formula; symmetry; theory; Drude plasma energy ħΩ_p [eV]; vF,rms [×10⁵ m/s]; bulk resistivity × electron mean free path [×10⁻¹⁶ Ω m²]; ωp,min [eV]; largest principal plasma frequency [eV]; figure of merit ρλ along the optimal transport axis [×10⁻¹⁶ Ω m²]
rhombohedral Ca2LaMg2In2; R-3m, #166; DFT-r2SCAN; 2.41; 3.84; 36.6; 2.06; 2.56; 34.0
rhombohedral FePd4Ag2; R-3m, #166; DFT-r2SCAN; 5.28; 5.23; 9.92; 3.30; 6.03; 7.59
Ni3Ti-type ZrPt3; -; DFT-r2SCAN; 2.20; 5.36; 60.6; 1.96; 2.61; 39.7
tetragonal ScZrZn; I4mm, #107; DFT-r2SCAN; 2.94; 2.30; 14.9; 2.00; 3.32; 11.9